{"compound": "a-InGaZnO4 (low density, 4.75 g/cc)", "system": "O atom (bonded to 1 In, 1 Ga and 1 Zn; 3.28 Å from the defect) at interstitial H (charge -1; as H on metal; nearest metals In at 1.7 Å, In at 3.0 Å, Ga at 3.2 Å, In at 3.3 Å and Zn at 3.6 Å)", "method": "HSE06 on r2SCAN geometries", "remark": "such values missed their lab check; a learned potential made the glass; usually not the lowest form at this charge", "¹⁷O quadrupole coupling C_Q (eQV_zz/h) [MHz]": 5.67}